Computed values

Eliashberg theory (on r²SCAN's linear response, with PBEsol's spin-orbit correction) run on BiSc4S2 in No. 63 finished: linear specific heat coefficient γel (r2SCAN, incl. any SOC correction) = 7.74 mJ/(mol K²), r2SCAN superconducting critical temperature from the anisotropic Eliashberg equations with any spin–orbit coupling (SOC) correction applied = 0.0 K, electron-phonon coupling constant λ = 0.28, Tc (iso. Eliashberg, r2SCAN, incl. any SOC correction) = 0.0 K, λ⟨ω²⟩ (r2SCAN, with any SOC correction) = 127 meV², r2SCAN logarithmically averaged phonon energy ħω_log, with the spin-orbit coupling correction if any = 15.8 meV
Eliashberg theory (on r²SCAN's linear response, with PBEsol's spin-orbit correction) run on Rh4GeSb3 in No. 6 finished: linear specific heat coefficient γel (r2SCAN, incl. any SOC correction) = 10.78 mJ/(mol K²), r2SCAN superconducting critical temperature from the anisotropic Eliashberg equations with any spin–orbit coupling (SOC) correction applied = 0.9 K, electron-phonon coupling constant λ = 0.46, superconducting critical temperature Tc from the isotropic Eliashberg equations = 0.6 K, clean-limit London penetration depth (r2SCAN, with any spin-orbit correction) = 75 nm, coherence length ξ of the defect-free superconductor from r2SCAN, with any correction for spin-orbit interaction = 677 nm
r²SCAN with the coupling to phonons run on AgSe2 in Pnnm finished: linear specific heat coefficient γel (r2SCAN, incl. any SOC correction) = 4.90 mJ/(mol K²)
r²SCAN with the coupling to phonons run on TiScGe4 in No. 38 finished: linear specific heat coefficient γel (r2SCAN, incl. any SOC correction) = 5.82 mJ/(mol K²)
r²SCAN with the coupling to phonons run on Ti3GeO in No. 63, spin-orbit: if heavy finished: linear specific heat coefficient γel (r2SCAN, incl. any SOC correction) = 8.20 mJ/(mol K²)
r²SCAN with the coupling to phonons run on Ti3AlN2 MAX phase finished: linear specific heat coefficient γel (r2SCAN, incl. any SOC correction) = 10.32 mJ/(mol K²)
r²SCAN with the coupling to phonons run on Zn2RhEr3 in No. 164 finished: linear specific heat coefficient γel (r2SCAN, incl. any SOC correction) = 10.74 mJ/(mol K²)
Eliashberg theory (on r²SCAN's linear response, with PBEsol's spin-orbit correction) run on Al3PtSc3Si2 in No. 189 finished: linear specific heat coefficient γel (r2SCAN, incl. any SOC correction) = 13.10 mJ/(mol K²), r2SCAN superconducting critical temperature from the anisotropic Eliashberg equations with any spin–orbit coupling (SOC) correction applied = 1.5 K, electron-phonon mass enhancement parameter λ at the r2SCAN level, after any spin-orbit coupling correction = 0.46, Tc (iso. Eliashberg, r2SCAN, incl. any SOC correction) = 1.1 K, clean-limit London penetration depth (r2SCAN, with any spin-orbit correction) = 74 nm, coherence length ξ of the defect-free superconductor from r2SCAN, with any correction for spin-orbit interaction = 358 nm